Computed values

We ran harmonic transition-state theory on optB88-vdW//rev-vdW-DF2 on the reaction Mo((CH3)3CNH)((CH3)3CN)N* + H* → Mo((CH3)3CN)N* + (CH3)3CNH2* on Mo/N-terminated β-Mo2N(001) (remark: the same calculation in rev-vdW-DF2 missed its lab check on barriers; the program warned about an electronic state; the barrier may be far too high, as the path may not begin at the reactant's lowest pose; only an estimate, as no saddle converged) and found that its log10 of the backward rate constant in s⁻¹ (300 °C, per site at unit coverages) is 6.0. When germanium on the gallium sublattice at the Ga core of an undissociated 60° perfect dislocation in GaAs (F-43m, no. 216) (Burgers vector 1/2⟨110⟩, line along ⟨110⟩, glide plane (111), core structure: glide set, with a 5/7 ring and a single period, one defect per 16.0 Å of line) is calculated with r2SCAN meta-GGA (remark: not checked against measurements; includes the potential of a charged line, which depends on the cell), the transition level above the bulk valence band (+1/-1, at the core) is 0.27 eV. We ran DFT-LDA on oxygen-deficient antipolar Pbca HfO₂ with cation fractions of 3.12% Al and 3.12% Y compensated by vacancies at 1.56% of the oxygen positions (cell and ions relaxed to zero stress, single Hf₃₀AlYO₆₃ SQS cell) (remark: not checked against measurements) and found that its shortest edge of the pseudocubic cell is 4.952 Å, its middle edge of the pseudocubic cell is 5.010 Å and its longest edge of the pseudocubic cell is 5.170 Å. We ran r²SCAN ΔSCF on r²SCAN+rVV10 geometries on a Si atom (in Cl3Si; bonded to 3 Cl, and to Zr of the surface) of the adsorbed product of the step SiCl3* → SiCl2* + Cl* (earlier: Si2Cl6 dissociates at its bond to SiCl3; SiCl3 = trichlorosilyl) on clean (-111)-oriented monoclinic ZrO₂ surface (coverage 0.75 × 10¹⁴ cm⁻²) (remark: its lab check passed, but had no case like this; the product may have lower forms) and found that its core-level Si 2p3/2 binding energy (from the vacuum level of the adsorbate-free surface, calibrated to one measured line) is 106.39 eV. When the adsorbed-state dissociation Ru(CH₃C(O)CHC(CH₂)O)* → Ru* + CH₃C(O)CHC(CH₂)O* on RuAl(110) terminated by both Al and Ru is calculated with harmonic transition-state theory on optB88-vdW//rev-vdW-DF2 (remark: the same calculation in rev-vdW-DF2 missed its lab check on barriers; the saddle has no imaginary mode on a rigid slab), the log10 of the forward rate constant in s⁻¹ (200 °C) is 6.5, the log10 of the forward rate constant in s⁻¹ (300 °C) is 7.7, the log10 of the forward rate constant in s⁻¹ (400 °C) is 8.5 and the log10 of the backward rate constant in s⁻¹ (300 °C, per site at unit coverages) is 9.5. When the reaction Al-O + H2 → Al-H + H-O of one molecule with one Al-O bond in amorphous-phase HfAl₂O₅ (one bond chosen for a low-lying TS, d(Al–O) = 1.8 Å, ∠Al–O–Al = 120° and 131° from this bond, 4 O on the attacked Al, 3 Al on the leaving O) is calculated with r²SCAN on r²SCAN+rVV10 geometries (remark: barely checked against measurements; a learned potential made the glass; other bonds change too; probably about 0.2 eV too low, to judge by coupled cluster on molecules; the search is unsure in glasses with a metal), the activation barrier (from the molecule's lowest state beside the bond) is 0.19 eV. When Ti on Hf's site in HfSiO4 (I41/amd) (charge -1, spin 1/2, about D2d symmetry, nucleus: O with 1 Si at 1.63 Å and 2 Hf at 2.11 to 2.25 Å, 4.35 Å from the atom with the most spin, mean of 8 alike) is calculated with PBEsol on HSE06 geometries (remark: the sign means little, as η is near 1), the quadrupole coupling eQVzz/h of ¹⁷O is -2.56 MHz. We ran harmonic transition-state theory on r²SCAN+rVV10//rev-vdW-DF2 on the H₂O₂* → 2 OH* reaction on the (111) facet of Ir carrying 1.9 EtCp ligands per nm² (1.61 nm² of surface per periodic cell) (remark: the same calculation in rev-vdW-DF2 missed its lab check on clean surfaces' barriers) and found that its log10 of the forward rate constant in s⁻¹ (200 °C) is 12.3, its log10 of the forward rate constant in s⁻¹ (300 °C) is 12.4, its log10 of the forward rate constant in s⁻¹ (400 °C) is 12.5 and its log10 of the backward rate constant in s⁻¹ (300 °C, per site at unit coverages) is -11.1. We ran r²SCAN ΔSCF on r²SCAN+rVV10 geometries on a W atom (in Cl3W; bonded to 3 Cl, and to 2 Si and 2 Ti of the surface) of reacted WCl6 (split into Cl3W (on Si and Ti) and 3 × Cl (on Ti)) on bare C54-TiSi2(001) (coverage 0.64 per nm²) (remark: its lab check passed, but had no case like this; the thin slab distorts; the surface is metastable, as it has a lower form; its calibration, in a metal, may not carry over; other products may be lower; less sure for a transition metal in a compound) and found that its core-level W 4f7/2 binding energy (from the Fermi level, calibrated to one measured line) is 31.45 eV. We ran r²SCAN+rVV10 on the reaction Si-O + CH3OH → Si-OCH3 + H-O of one molecule with one Si-O bond in porous organosilicate glass (SiCOH) with a CH3:Si ratio of 2:3 (Si₂₇C₁₈O₄₅H₅₄ model) (at the TS for a typical Si–O bond with length 1.62 Å and Si–O–Si angle 139°, attacked Si having 3 O and 1 C neighbors, leaving O having 2 Si) (remark: the glass is a bond-switching model) and found that its imaginary wavenumber with the rest of the glass held still is 102 cm-1, its distance from the attacked Si to the leaving O is 1.93 Å, its distance from the attacked Si to the molecule's O is 1.82 Å, its distance from the molecule's O to the transferred H is 1.42 Å and its distance from the leaving O to the transferred H is 1.05 Å. We ran r²SCAN+rVV10 on one Re atom on free-standing monolayer 1H-WS2 with a vacancy of one W and three of its S neighbours (cut from the upper face) (where it lands from above) and found that its Bader charge of Re is 0.44 e, its Hirshfeld moment of Re is 0.70 μB, its net spin moment is 1 μB, its shortest Re-S distance is 2.32 Å and its shortest Re-W distance is 2.93 Å. When an ordered monolayer of the alcohol C4H10O (R-OH → RO* + H*, R = butyl, H* on a surface anion) on bare tetragonal SrTiO3(001), TiO2-ended (molecular coverage 4.95 nm⁻², 3 per periodic cell) is calculated with rev-vdW-DF2 (remark: not checked against measurements; protons moved, so the layer isn't quite the equation's product), the reaction energy per molecule (from the uncoated surface and the gas, negative if favourable) is -1.59 eV and the reaction energy per area (from the uncoated surface and the gas, negative if favourable) is -7.9 eV/nm². When interstitial O₂ in amorphous Ga-Zn-O (Ga:Zn = 5:1) (averaged over void-adjacent sites) is calculated with HISS (remark: a learned potential made the glass; not checked against measurements, and a related check on crystals missed), the transition level below conduction band (0/-2) is 1.42 eV, the transition level below conduction band (0/-1) is 1.57 eV and the transition level below conduction band (-1/-2) is 1.27 eV. When the band of the Si-O stretch of OH bonded to Si (mixed with the motion of the slab's own bonds; 5 modes per cell) at the reacting site after the step O-SiMe3* + Al2Me6 → O-Al2Me5* + SiMe4 (earlier: SiMe3(NMe2) binds at O-H and loses NMe2 as HNMe2) on (101) surface of α-cristobalite SiO₂ with 4.9 Q³ silanols/nm² (cell covering 1.6 square nanometres) is calculated with rev-vdW-DF2 (remark: such values missed their lab check in r2SCAN+rVV10; the product may have lower forms), the harmonic wavenumber (intensity-weighted mean) is 941 cm-1. When polar orthorhombic (Pca21) Hf0.5Zr0.5O2 with Sr on 3.12% of the cation sites and compensating vacancies on 1.56% of the O sites ((001) film at -1% biaxial strain, one quasi-random Zr16Hf15SrO63 cell, uniform polarization reversal through the tetragonal structure) is calculated with r²SCAN+rVV10 (remark: this method missed its lab check; real films switch at far lower fields), the intrinsic coercive field from the path's steepest slope (forward) is 11.0 MV/cm and the intrinsic coercive field from the path's steepest slope (backward) is 7.1 MV/cm. When the aqueous reaction in which H₂O₂, its O-O bond kept, cleaves the Ge-O bond of Ge(OH)F₂-OSiH₃, a model cluster of the oxide of SiGe (associative pathway, 3 additional explicit waters, etchant concentration 1 mol/L) is calculated with PBE0-D3(BJ)/SMD//B3LYP-D4 (remark: this method missed its lab check), the Gibbs energy of the reactant complex relative to the separated reactants (25 °C) is 19.2 kJ/mol, the Gibbs energy of the first intermediate relative to the separated reactants (adduct, 25 °C) is 11.9 kJ/mol, the Gibbs energy of the second intermediate relative to the separated reactants (adduct, 25 °C) is 11.2 kJ/mol, the Gibbs energy of the third transition state relative to the separated reactants (Ge-O forms, 25 °C) is 32.5 kJ/mol, the Gibbs energy of the third intermediate relative to the separated reactants (adduct, 25 °C) is 20.1 kJ/mol and the Gibbs energy of the fourth transition state relative to the separated reactants (H transfer, 25 °C) is 28.5 kJ/mol. We ran HSE06-D3(BJ)//r²SCAN+rVV10 with a CCSD(T) cluster correction on the etch step (*Si)2(*SiF)Si• + SF4(g) → (*Si)2(*SiF)SiF + SF3(g) (the dangling bond taking F from SF4) on dimerized Si(100)-(2×1) with one terminal Si-F bond per dimer atom (computational cell spanning 1.18 nm² in the surface plane) (remark: not checked against measurements; a structure isn't fully relaxed) and found that its reaction energy (from the separated reactants to the separated products) is -1.60 eV and its desorption energy of the gaseous product is 0.13 eV. We ran r2SCAN meta-GGA on B on N's site next to B on N's site in h-BN (P63/mmc) (at the measured lattice, charge 0, atom: N with 3 B at 1.39 to 1.42 Å, 2.5 Å from the defect) and found that its Bader charge of N (ground state) is -2.23 e and its change in the Bader charge of N (from the perfect crystal) is -0.01 e. We ran DD-RSH-CAM on a tungsten substitutional on aluminum in InAl₃P₄ (P-43m, no. 215) (ordered alloy) and found that its emission width at 300 K (hole capture at charge 0) is 0.26 eV. When a manganese substitutional on zinc in MgZn₇Se₈ (F-43m, no. 216) (ordered compound, not a random alloy, Wyckoff site 4b, 4 × Se at d_avg = 2.47 Å) is calculated with DD-RSH-CAM, the distance from the Mn atom to its nearest neighbour, Se (charge 0) is 2.55 Å and the displacement of the Mn atom from the lattice site (charge 0) is 0.01 Å. When an H atom (neighbours In at 1.74 Å (which has 4 O); nearest O at 2.68 and 2.69 Å) at an O vacancy with one H 3.7 Å away (charge -1; as H on metal; the missing O was bonded to 1 In and 2 Zn; the metals nearest to the vacant site are Zn at 1.7 Å, In at 1.8 Å, Zn at 1.8 Å, Zn at 3.0 Å and In at 3.4 Å) in a-In-Zn-O (cation ratio In:Zn = 2:1) is calculated with r2SCAN meta-GGA (remark: such values missed their lab check, which had only other elements; a learned potential made the glass; it may ionize in a larger cell; metals trap two of the electrons, and in HSE06 such forms are almost never as stable as charge +1), the quadrupole coupling C_Q of ²H is 0.060 MHz and the field-gradient asymmetry η is 0.14. We ran r2SCAN meta-GGA on an O atom (bonded to 2 In and 1 Zn; 3.32 Å from the defect) at an O vacancy with one H 2.5 Å away (charge -1; as H on metal; the missing O was bonded to 4 In; the metals nearest to the vacant site are In at 1.9 Å, In at 2.0 Å, In at 2.5 Å, In at 2.7 Å and Ga at 3.6 Å) in a-InGaZnO₄ (low density, 5.53 g/cc) (remark: such values missed their lab check; a learned potential made the glass; metals trap two of the electrons, and in HSE06 such forms are almost never as stable as charge +1; includes a lasting rearrangement of the glass) and found that its quadrupole coupling C_Q of ¹⁷O is 4.65 MHz and its field-gradient asymmetry η is 0.07. We ran r²SCAN ΔSCF on r²SCAN+rVV10 geometries on a surface Ga atom (bonded to H and 3 O; 0.1 Å above the adsorbate-free surface's top heavy atom) beside reacted H2 (split into H (on Ga) and H (on O)) on bare (010)-oriented β-Ga₂O₃ surface (coverage 0.73 × 10¹⁴ cm⁻²) (remark: its lab check passed, but had no case like this; the surface is metastable, as it has a lower form; other products may be lower) and found that its core-level Ga 2p3/2 binding-energy shift (relative to the substrate's own line) is -0.76 eV, its initial-state part of the Ga 2p3/2 shift (relative to the substrate's own line) is -0.64 eV and its final-state (screening) part of the Ga 2p3/2 shift (relative to the substrate's own line) is -0.12 eV. When Zr on La's site next to a vacancy of O in hexagonal La2O3 (P-3m1) (in its lowest form at each charge) is calculated with HSE06 hybrid DFT (remark: an unsure charge correction; not checked against measurements), the pressure coefficient of the transition level's height above the valence band (+3/+2) is -34 meV/GPa and the pressure coefficient of the transition level's depth below the conduction band (+3/+2) is 39 meV/GPa. When the reaction H2* → 2 H* on Ni-terminated δ-Ni2Si(100) (axes b < a < c) precovered with 13.4 Si per nm² (1.05 nm² of surface per periodic cell) is calculated with r²SCAN+rVV10//rev-vdW-DF2 (remark: the same calculation in rev-vdW-DF2 missed its lab check on clean surfaces' barriers; the surface itself rearranges), the reverse activation barrier from the separately adsorbed products is 2.51 eV. We ran r²SCAN molecular dynamics on the Se knock-on in WSe₂ (2H, bonded to 3 W, 150 atoms at 0 K, r2SCAN+rVV10 lattice, kick [-1 0.24 0.76 0.03], 38° off bond, 1.0 Å impact parameter with the Se atom 3.1 Å ahead, one run after a 27.1 eV kick) and found that its distance of the struck atom from its site (at 61.49 fs) is 2.87 Å, its distance of the struck atom from its site (at 93.31 fs) is 3.57 Å, its distance of the struck atom from its site (at 141.98 fs) is 3.88 Å, its distance of the struck atom from its site (at 206.88 fs) is 3.73 Å, its distance of the struck atom from its site (at 311.6 fs) is 3.86 Å and its distance of the struck atom from its site (at 463.81 fs) is 5.14 Å. We ran LAK on r²SCAN geometries on an O atom (bonded to 2 Ga and 1 Zn; 3.77 Å from the defect) at an O vacancy (charge +2; the missing O was bonded to 1 Ga and 3 Zn; nearest metals Zn at 2.3 Å, Zn at 2.5 Å, Zn at 2.6 Å, Ga at 2.8 Å and Zn at 3.2 Å) in amorphous multicomponent oxide with In, Ga and Zn cations in a mole ratio of 1:3:6 (remark: such values missed their lab check; a learned potential made the glass; includes a lasting rearrangement of the glass) and found that its quadrupole coupling C_Q of ¹⁷O is 4.65 MHz. When the reaction Pt(CH3)2(Cp)* → Pt(CH3)(Cp)* + CH3* on Si-terminated PtSi(011) (axes b < a < c) is calculated with r²SCAN+rVV10//rev-vdW-DF2 (remark: the same calculation in rev-vdW-DF2 missed its lab check), the activation barrier from the adsorbed reactant is 0.50 eV. When Zr at the Rh/α-Al₂O₃ coincidence phase boundary, (111) plane of Rh against the Al-terminated (0001) plane of α-Al₂O₃ (A = 0.75 nm² per solute, coincidence lattice of 3:1 surface meshes, azimuthal rotation 30°, Al₂O₃ strained by -2.2% and -2.2%) is calculated with DFT (PBEsol) (remark: not checked against measurements; an idealized interface, with no sites tried inside the Al2O3; the cell's two interfaces act on each other across the thin layer; a lower structure may exist; a lower, rearranged form isn't counted), the segregation energy from a substitutional site in bulk Rh (negative if bound) (most stable site) is -0.36 eV. When an iron substitutional on magnesium in MgO (Fm-3m, no. 225) (charge +2, spin 2, about D4h symmetry, nucleus: O with 1 Fe at 2.09 Å and 5 Mg at 2.11 to 2.16 Å, 2.09 Å from the atom with the most spin, mean of 2 alike) is calculated with HSE06 hybrid DFT, the principal ¹⁷O hyperfine value (smallest in size) is -9.50 MHz, the principal ¹⁷O hyperfine value (middle in size) is -9.50 MHz, the principal ¹⁷O hyperfine value (largest in size) is -23.3 MHz and the core-polarization part of the isotropic ¹⁷O hyperfine coupling is 4.82 MHz. We ran r2SCAN meta-GGA on a Zn atom (bonded to 3 O and 1 H; to 4 O without the defect; 1.78 Å from the defect) at an O vacancy holding one H (charge +1; as H on metal; the missing O was bonded to 4 Zn; nearest metals Zn at 1.9 Å, Zn at 2.0 Å, Zn at 2.1 Å, Zn at 2.7 Å and Zn at 3.4 Å) in a-In-Zn-O (cation ratio In:Zn = 1:3) (remark: not checked against measurements; a learned potential made the glass; without the cell's charged background, about 0.2 eV higher per unit of positive charge; with the core hole its sign may differ) and found that its initial-state Zn 1s binding-energy shift (relative to its element's mean in the defect-free film) is 0.81 eV and its initial-state Zn 1s binding-energy shift (relative to the same atom without the defect) is 0.70 eV. We ran r²SCAN molecular dynamics on the recoil ejection of HfCl from the surface of rearranged form of bare monoclinic HfO2(001), then modified (added HCl: 0.9 per nm²) (Hf at z_top − 1.97 Å (z_top = highest atom), HfCl kicked as one unit along the outward normal with its shared ligands, bonded to the surface via 5 Hf-O and 1 Cl-Hf, A = 1.06 nm², T = 0 K, 18.75 eV recoil, single trajectory, fragment = kicked atoms + ligands that went with them − any that came off) and found that its greatest force pulling the departing fragment back is 6.00 eV/Å and its rise of the departing fragment at the greatest force is 2.73 Å.